Calculated properties

Within rev-vdW-DF2, atomic hydrogen adsorbed on molybdenum (110) with chlorine preadsorbed at 8.0 atoms/nm² (A = 1.12 nm²) is found to have a shortest interfacial H–Mo bond, adsorbate H to surface Mo of 1.90 Å.